Calculated properties

An O atom (neighbours In at 2.02 Å (which has 4 O), In at 2.09 Å (5 O), In at 2.12 Å (4 O); 3.28 Å from the defect) at interstitial H (charge -1; as H on metal; nearest metals In at 1.8 Å, In at 2.0 Å, Ga at 2.7 Å, In at 3.5 Å and In at 3.6 Å) in amorphous In-Ga mixed oxide with a molar In-to-Ga ratio of 2:1 was studied in LAK on r2SCAN geometries (remark: such values missed their lab check; a learned potential made the glass; usually not the lowest form at this charge; includes a lasting rearrangement of the glass), where its ¹⁷O quadrupolar coupling constant C_Q equals 5.65 MHz and its EFG asymmetry parameter η equals 0.35.

An O atom (bonded to 1 In, 2 Ga and 1 Zn at 1.88 to 2.27 Å) in amorphous In-Ga-Zn-O (In:Ga:Zn = 1:4:1) (defect-free, quenched sample 8) was studied in HSE06 on r2SCAN geometries (remark: such values missed their lab check; a learned potential made the glass), where its ¹⁷O quadrupolar coupling constant C_Q equals 1.85 MHz.

An O atom (bonded to 2 Ga and 1 Zn; 2.77 Å from the defect) (the higher in coupling of 2 such) at interstitial H (charge -1; as H on metal; nearest metals Ga at 1.6 Å, Ga at 2.7 Å, Zn at 3.0 Å, Zn at 3.0 Å and Ga at 3.1 Å) in amorphous Ga-Zn mixed oxide with a molar Ga-to-Zn ratio of 2:1 was studied in r2SCAN meta-GGA (remark: such values missed their lab check; a learned potential made the glass; usually not the lowest form at this charge), where its ¹⁷O quadrupolar coupling constant C_Q equals 5.64 MHz and its EFG asymmetry parameter η equals 0.27.

An O atom (neighbours Ga at 1.79 Å (which has 4 O), In at 2.00 Å (4 O); 2.5 Å from the defect) at an O vacancy (charge +2; the missing O was bonded to 4 Ga; nearest metals Ga at 2.2 Å, Ga at 2.3 Å, Ga at 3.1 Å, Ga at 3.1 Å and Ga at 3.1 Å) in amorphous In-Ga oxide (In:Ga = 1:5) was studied in HSE06 on r2SCAN geometries (remark: such values missed their lab check; a learned potential made the glass; includes a lasting rearrangement of the glass), where its ¹⁷O quadrupolar coupling constant C_Q equals -6.54 MHz and its EFG asymmetry parameter η equals 0.71.

An O atom (bonded to 1 In and 3 Zn at 1.89 to 2.11 Å) in amorphous In-Zn mixed oxide with a molar In-to-Zn ratio of 1:3 (defect-free, quenched sample 6) was studied in HSE06 on r2SCAN geometries (remark: such values missed their lab check; a learned potential made the glass; the sign means little, as η is near 1), where its ¹⁷O quadrupolar coupling constant C_Q equals 2.29 MHz.

An O atom (bonded to 3 Ga; 3.68 Å from the defect) at an O vacancy holding one H (charge -1; as H on metal; the missing O was bonded to 3 Ga; nearest metals Ga at 2.0 Å, Ga at 2.0 Å, Ga at 2.6 Å, Ga at 2.7 Å and Ga at 3.0 Å) in amorphous Ga2O3 (a-Ga2O3) was studied in r2SCAN meta-GGA (remark: such values missed their lab check; a learned potential made the glass; metals trap two of the electrons), where its ¹⁷O quadrupolar coupling constant C_Q equals 5.46 MHz and its EFG asymmetry parameter η equals 0.20.

An O atom (bonded to 1 In and 2 Zn; to 1 In and 3 Zn without the defect; 3.08 Å from the defect) at an O vacancy (charge 0; the missing O was bonded to 2 In and 2 Zn; nearest metals In at 1.3 Å, Zn at 2.1 Å, In at 2.4 Å, Zn at 3.1 Å and Zn at 3.1 Å) in amorphous In-Ga-Zn oxide (In:Ga:Zn = 2:1:3) was studied in r2SCAN meta-GGA (remark: such values missed their lab check; a learned potential made the glass), where its ¹⁷O quadrupolar coupling constant C_Q equals 4.79 MHz and its EFG asymmetry parameter η equals 0.54.

An O atom (bonded to 1 In and 2 Ga; 2.79 Å from the defect) at an O vacancy holding one H (charge +1; as H on metal; the missing O was bonded to 3 Ga; nearest metals Ga at 1.9 Å, Ga at 1.9 Å, Ga at 2.6 Å, In at 3.2 Å and Ga at 3.3 Å) in amorphous In-Ga mixed oxide with a molar In-to-Ga ratio of 1:2 was studied in LAK on r2SCAN geometries (remark: such values missed their lab check; a learned potential made the glass), where its ¹⁷O quadrupolar coupling constant C_Q equals 5.14 MHz.

Within LAK on r2SCAN geometries, an O atom (bonded to 4 In; to 4 In and 1 Zn without the defect; 3.99 Å from the defect) at an O vacancy with one H 2.1 Å away (charge -1; as H on metal; the missing O was bonded to 1 Ga and 3 Zn; the metals nearest to the vacant site are Ga at 1.7 Å, Zn at 1.8 Å, Zn at 2.0 Å, Zn at 2.6 Å and Zn at 2.7 Å) in InGaZnO4 (amorphous, quench rate = 270 K/ps) (remark: such values missed their lab check; a learned potential made the glass; it may ionize in a larger cell; metals trap two of the electrons, and in HSE06 such forms are almost never as stable as charge +1; includes a lasting rearrangement of the glass) is found to have a ¹⁷O quadrupolar coupling constant C_Q of 4.55 MHz.

An O atom (neighbours Ga at 1.81 Å (which has 4 O), Zn at 2.01 Å (3 O), In at 2.43 Å (6 O), In at 2.51 Å (6 O); 3.15 Å from the defect) at an O vacancy (charge 0; the missing O was bonded to 3 In and 1 Zn; nearest metals In at 1.7 Å, Zn at 1.8 Å, In at 2.1 Å, In at 2.6 Å and Zn at 3.5 Å) in amorphous In-Ga-Zn-O (In:Ga:Zn = 2:1:2) was studied in HSE06 on r2SCAN geometries (remark: such values missed their lab check; a learned potential made the glass), where its ¹⁷O quadrupolar coupling constant C_Q equals -3.06 MHz and its EFG asymmetry parameter η equals 0.71.

An O atom (bonded to 1 In, 2 Ga and 1 Zn; 3.59 Å from the defect) at interstitial H (charge +1; as a hydroxyl; nearest metals Ga at 2.4 Å, In at 2.6 Å, Ga at 2.7 Å, Ga at 3.1 Å and Ga at 3.2 Å) in amorphous In-Ga-Zn-O (In:Ga:Zn = 3:2:1) was studied in r2SCAN meta-GGA (remark: such values missed their lab check; a learned potential made the glass; includes a lasting rearrangement of the glass; the sign means little, as η is near 1), where its ¹⁷O quadrupolar coupling constant C_Q equals 3.29 MHz and its EFG asymmetry parameter η equals 0.92.

An O atom (bonded to 3 Ga at 1.85 to 1.90 Å) (the higher in coupling of 2 such) in amorphous Ga-Zn mixed oxide with a molar Ga-to-Zn ratio of 5:1 (defect-free, quenched sample 3) was studied in r2SCAN meta-GGA (remark: such values missed their lab check; a learned potential made the glass), where its ¹⁷O quadrupolar coupling constant C_Q equals 6.24 MHz and its EFG asymmetry parameter η equals 0.10.

Within LAK on r2SCAN geometries, an O atom (bonded to 2 In and 2 Zn; 2.83 Å from the defect) at interstitial H (charge -1; as a hydroxyl; nearest metals In at 2.5 Å, In at 2.6 Å, In at 2.8 Å, In at 2.9 Å and In at 3.3 Å) in amorphous In-Zn oxide (In:Zn = 1:2) (remark: such values missed their lab check; a learned potential made the glass; metals trap two of the electrons, and in HSE06 such forms are almost never as stable as charge +1; includes a lasting rearrangement of the glass) is found to have a ¹⁷O quadrupolar coupling constant C_Q of -0.90 MHz.

Within r2SCAN meta-GGA, an O atom (bonded to 2 In and 2 Ga at 1.94 to 2.36 Å) in amorphous In-Ga oxide (In:Ga = 3:1) (defect-free, quenched sample 8) (remark: such values missed their lab check; a learned potential made the glass) is found to have a ¹⁷O quadrupolar coupling constant C_Q of -4.12 MHz and an EFG asymmetry parameter η of 0.64.

An O atom (bonded to 2 In and 1 Ga; 2.56 Å from the defect) at an O vacancy holding one H (charge -1; as H on metal; the missing O was bonded to 2 In and 1 Ga; nearest metals Zn at 1.6 Å, Ga at 1.7 Å, In at 2.3 Å, In at 2.5 Å and In at 3.7 Å) in amorphous In-Ga-Zn-O (In:Ga:Zn = 1:2:1) was studied in LAK on r2SCAN geometries (remark: such values missed their lab check; a learned potential made the glass; metals trap two of the electrons, and in HSE06 such forms are almost never as stable as charge +1), where its ¹⁷O quadrupolar coupling constant C_Q equals 5.99 MHz.

Within r2SCAN meta-GGA, an O atom (bonded to 1 In, 1 Ga and 1 Zn at 1.83 to 2.16 Å) in amorphous In-Ga-Zn-O (In:Ga:Zn = 3:1:1) (defect-free, quenched sample 6) (remark: such values missed their lab check; a learned potential made the glass) is found to have a ¹⁷O quadrupolar coupling constant C_Q of 2.95 MHz and an EFG asymmetry parameter η of 0.24.

Within LAK on r2SCAN geometries, an O atom (bonded to 1 In and 2 Ga; 3.51 Å from the defect) at an O vacancy with one H 2.6 Å away (charge -1; as H on metal; the missing O was bonded to 1 In, 1 Ga and 2 Zn; the metals nearest to the vacant site are Ga at 1.6 Å, In at 1.7 Å, Zn at 2.2 Å, Zn at 2.3 Å and Zn at 3.6 Å) in amorphous In-Ga-Zn-O (In:Ga:Zn = 2:1:1) (remark: such values missed their lab check; a learned potential made the glass; metals trap two of the electrons, and in HSE06 such forms are almost never as stable as charge +1) is found to have a ¹⁷O quadrupolar coupling constant C_Q of 3.99 MHz.

An O atom (bonded to 3 In; 3.74 Å from the defect) at interstitial H (charge +1; as a hydroxyl; nearest metals In at 2.5 Å, In at 2.6 Å, In at 2.7 Å, In at 2.8 Å and Zn at 2.9 Å) in amorphous In-Zn mixed oxide with a molar In-to-Zn ratio of 5:1 was studied in r2SCAN meta-GGA (remark: such values missed their lab check; a learned potential made the glass), where its ¹⁷O quadrupolar coupling constant C_Q equals 5.72 MHz and its EFG asymmetry parameter η equals 0.23.

Within r2SCAN meta-GGA, an O atom (bonded to 4 In at 2.13 to 2.41 Å) (the lower in coupling of 2 such) in amorphous In-Zn mixed oxide with a molar In-to-Zn ratio of 2:1 (defect-free, quenched sample 7) (remark: such values missed their lab check; a learned potential made the glass) is found to have a ¹⁷O quadrupolar coupling constant C_Q of 1.14 MHz and an EFG asymmetry parameter η of 0.45.

An O atom (bonded to 4 In; 3.38 Å from the defect) at interstitial H (charge +1; as a hydroxyl; nearest metals In at 2.4 Å, In at 2.6 Å, In at 2.7 Å, In at 2.8 Å and In at 3.1 Å) in amorphous In-Ga-Zn oxide (In:Ga:Zn = 10:1:1) was studied in LAK on r2SCAN geometries (remark: such values missed their lab check; a learned potential made the glass), where its ¹⁷O quadrupolar coupling constant C_Q equals -1.56 MHz.

Within HSE06 on r2SCAN geometries, an O atom (bonded to 3 In and 1 Ga; 3.85 Å from the defect) at an O vacancy holding two H (charge 0; as two H on metals; the missing O was bonded to 2 In and 2 Ga; nearest metals Ga at 2.2 Å, Ga at 2.2 Å, In at 2.3 Å, In at 2.8 Å and In at 3.4 Å) in amorphous In-Ga mixed oxide with a molar In-to-Ga ratio of 1:1 (remark: such values missed their lab check; a learned potential made the glass) is found to have a ¹⁷O quadrupolar coupling constant C_Q of 2.42 MHz.

Within HSE06 on r2SCAN geometries, an O atom (bonded to 4 In; 3.79 Å from the defect) at interstitial H (charge -1; as a hydroxyl; nearest metals In at 2.6 Å, In at 2.6 Å, In at 2.7 Å, Ga at 3.1 Å and In at 3.1 Å) in amorphous In-Ga-Zn-O (In:Ga:Zn = 4:1:1) (remark: such values missed their lab check; a learned potential made the glass; metals trap two of the electrons, and in HSE06 such forms are almost never as stable as charge +1; includes a lasting rearrangement of the glass) is found to have a ¹⁷O quadrupolar coupling constant C_Q of 1.25 MHz.

Within HSE06 on r2SCAN geometries, an O atom (bonded to 2 Ga and 1 Zn; 2.82 Å from the defect) at an O vacancy holding one H (charge +1; as H on metal; the missing O was bonded to 3 Ga; nearest metals Ga at 1.8 Å, Ga at 1.9 Å, Ga at 2.5 Å, Zn at 3.4 Å and Zn at 3.6 Å) in amorphous Ga-Zn oxide (Ga:Zn = 1:2) (remark: such values missed their lab check; a learned potential made the glass; includes a lasting rearrangement of the glass) is found to have a ¹⁷O quadrupolar coupling constant C_Q of 6.39 MHz.

An O atom (bonded to 5 Zn at 1.96 to 2.37 Å) in amorphous Ga-Zn mixed oxide with a molar Ga-to-Zn ratio of 1:5 (defect-free, quenched sample 6) was studied in r2SCAN meta-GGA (remark: such values missed their lab check; a learned potential made the glass), where its ¹⁷O quadrupolar coupling constant C_Q equals -2.65 MHz and its EFG asymmetry parameter η equals 0.52.